Ni3Ag3Bi2 (Pm), on the lattice of Ni3Ag3Sn2 by PBE -> electronic density of states near the Fermi level (within about 0.2 eV) 0.514 states/eV per atom
ZrCuPb2 (P4/nmm) by PBEsol -> electronic density of states near the Fermi level (within about 0.2 eV) 0.519 states/eV per atom, Hill shear modulus 31.42 GPa, VRH-averaged elastic modulus E 84.40 GPa, second-order elastic constant C11 135.3 GPa, second-order elastic constant C12 70.91 GPa, second-order elastic constant C13 65.57 GPa